Calculated properties

bixbyite In2O3, zinc–fluorine defect pair (Zn_{In}–F_{O}), charge +1, spin 1/2, on the In site with 6 O at a mean 2.19 Å, about C1 symmetry, nucleus: O with 1 Zn at 2.06 Å and 3 In at 2.22 to 2.38 Å, with the most spin
functional: DFT-HSE06
¹⁷O HFC principal value Aii (lowest in magnitude): 22.5 MHz
¹⁷O principal hyperfine coupling constant (middle by magnitude): 23.1 MHz
largest-magnitude principal value of the ¹⁷O hyperfine tensor: -186 MHz
core contribution to the ¹⁷O Fermi contact term: 61.2 MHz

single Ta adatom at a close-packed step of fcc Co(100)
functional: transition-state theory on r2SCAN+rVV10 with RPBE's prefactor
remark: this method missed its lab check on barriers; the adatom is metastable, as it's lower once it enters or rearranges the surface; the prefactor is assumed, and may be tenfold off
kex,down per path (T = 25 °C): 5800 s⁻¹
kex,down per path (T = 100 °C): 290000 s⁻¹
kex,down per path (T = 250 °C): 2.5e+07 s⁻¹
kex,down per path (T = 400 °C): 2.9e+08 s⁻¹

CCCHCHCHCC adsorbed on Rh(100)
functional: rev-vdW-DF2
minimum bond length from adsorbed-species carbon to surface rhodium: 1.95 angstrom
max. C-C bond length (adsorbate): 1.46 angstrom

initially bare Nb(110), after adsorbing 19.6 O per nm², reaction H2O(g) → O(surface) + H2(g), 0.92 nm² cell
functional: RPBE//r2SCAN+rVV10
remark: r2SCAN+rVV10 missed its lab check; a rebuilt layer, which a real surface needn't reach
integral reaction energy at this coverage, averaged from zero coverage: -1.62 eV

adsorbed F atom on the Pt(111) surface, least strongly bound atom of the F adlayer (4.2 nm⁻², 2 per cell), lowest-energy site, other adatoms remaining on the surface
functional: rev-vdW-DF2
Δr_max of the host atoms (due to all F in the cell): 0.08 angstrom
substrate deformation energy per supercell caused by all its F atoms: 0.06 eV

La-doped polar orthorhombic HfO2 (Pca2₁) with La on 6.25% of cation sites and charge-compensating vacancies on 1.56% of O sites, -3% biaxially strained (111) film, disorder represented by a single Hf30La2O63 SQS, concerted polarization flip via Pbcm as the oxygens pass between cations from one side of their plane to the other
functional: r2SCAN+rVV10
average relative displacement of anions and cations on polarization reversal: 0.642 angstrom
path-averaged dynamical charge of the anion: -2.04 e

the reaction SiClCH2CHCH2* → CH2CHCH2* + SiCl* on Co/Si-terminated CoSi2(110)
functional: harmonic transition-state theory on optB88-vdW//rev-vdW-DF2
remark: the same calculation in rev-vdW-DF2 missed its lab check on barriers; a lower minimum than the products' lies just after the saddle
log10 of the reverse reaction rate per site in s⁻¹ at unit coverages and 300 °C: 4.5

the reactant complex of the gas-phase protolysis Sn(CH3)3(OH) + H2O → Sn(CH3)2(OH)2 + CH4, singlet
functional: ωB97X-D3(BJ)
d(Sn–C) for the bond broken by the reaction: 2.12 angstrom
MBO of the Sn–C bond that breaks in the reaction: 1.06
d(H–O) for the bond broken by the reaction: 0.98 angstrom
MBO of the H–O bond that breaks in the reaction: 0.96
d(Sn–O) for the bond formed by the reaction: 3.37 angstrom
tin-oxygen bond order from Mayer analysis for the bond that the reaction forms: 0.06